Computed values

LDA predicts that BSeCl (space group Amm2) has a volume of 22 Å³ per atom.

PBEsol predicts that Co4MnNi3B4 (space group Amm2) has a density of states within about 0.4 eV of the Fermi level of 0.812 states/eV per atom, a spin polarisation near the Fermi level of -20.32 %, a highest zone-centre vibration of the computed cell of 555.9 cm⁻¹, a largest spin moment on one atom of 2.293 μB and an energy of mixing from CoNiB and CoMnB in the Fmmm structure of 13.51 meV/atom.

PBEsol gives CaZn2PCl3 (space group Pm) a mean electron mass of 0.26 electron masses.

MACE-MPA-0+D3(BJ) (machine-learned potential) predicts that Ge3Ga3Sb3SeS2 (space group P31m) (uniaxial strain ε = +2% along [11-20]) has a volume of 27 Å³ per atom.

r²SCAN predicts that In2Ga4PAs5 (space group Pmm2) (uniaxial strain ε = -1.2% along [001]) has a volume of 24 Å³ per atom.

HSE06 predicts that Y3BiO4Se2 (space group Amm2) has a mean distance from Y to its 4 nearest neighbours of 2.231 Å.

PET-OMat-S+D3(BJ) (machine-learned potential) gives C2H3AgClN (space group P21/m) (at 3 GPa) a volume of 11 Å³ per atom.

HSE06 gives MgYCuGa (space group F-43m) an energy of formation of -0.4 eV per atom.

HSE06 predicts that TiSi (space group P4/mmm) has a density of states within about 0.2 eV of the Fermi level of 0.646 states/eV per atom.

r²SCAN gives ScGa2 (space group P6/mmm) a density of states within about 0.2 eV of the Fermi level of 0.360 states/eV per atom and a mean Fermi velocity of 6.186 10⁵ m/s.

PBEsol predicts that Hf2LiGa (space group Fm-3m) has a density of states within about 0.2 eV of the Fermi level of 0.485 states/eV per atom, a mean Fermi velocity of 3.457 10⁵ m/s, a shear modulus (Hill average) of 40.32 GPa, a Young's modulus (Hill average) of 107.2 GPa, an elastic constant C11 of 124.7 GPa and an elastic constant C12 of 95.04 GPa.

PBE0 predicts that Zn4Se2STe (space group Pm) has a volume of 24 Å³ per atom.

MACE-MPA-0 (machine-learned potential) predicts that ScAg5Si (space group P4/mmm) has a bulk modulus of 75 GPa.

PBEsol+D3(BJ) gives MgZn3Se2Te2 (space group Cm) a theoretical smallest direct gap of 0.984 eV.

PBE0-1/3 gives SnGeSi4 (space group P3m1) (at 1 GPa) a theoretical smallest direct gap of 2.039 eV.

r²SCAN gives Hf2MoPd (space group P4/mmm) an energy of formation of -0.5 eV per atom.

PBEsol gives Rb2Li2ZrTe4 (space group C222) an elastic Debye temperature of 141.6 K.

r²SCAN gives Ba3MoO6 (space group C2/m) (-1% biaxial strain in the (010) plane) a longest distance from Ba to its first shell of neighbours of 2.720 Å and a strain normal to the (010) plane of 1.017 %.

HSE06 predicts that Cs4H4TeSSe2 (space group Cm) (remark: doubtful: it relaxed to a cell whose proportions differ from the given one's by over 8%) has a longitudinal speed of sound in a polycrystal of 2.012 km/s, a transverse speed of sound in a polycrystal of 1.038 km/s and an elastic Debye temperature of 104.7 K.

r²SCAN predicts that brownmillerite Sr2In2O5 (space group Ima2) (+1.6% [100] uniaxial strain, lateral dimensions fixed) (remark: without LO-TO splitting) has a top optical phonon of 686 cm⁻¹.

PBEsol gives Ti2MoAu (space group P4/mmm) a density of states within about 0.2 eV of the Fermi level of 0.846 states/eV per atom, a mean Fermi velocity of 3.305 10⁵ m/s, a shear modulus (Hill average) of 47.72 GPa, a Young's modulus (Hill average) of 131.2 GPa, an elastic constant C11 of 265.1 GPa and an elastic constant C12 of 143.1 GPa.

PBEsol+SOC predicts that MnZn3N (space group P4/mmm) has a net moment of 0.6 μB per atom.

rVV10 gives WTe3Se8 (space group R-3m) (remark: without LO-TO splitting) a top optical phonon of 195 cm⁻¹.

r2SCAN+SOC gives ordered Sr0.5Ca0.5S (space group R-3m) an energy of formation of -2.5 eV per atom.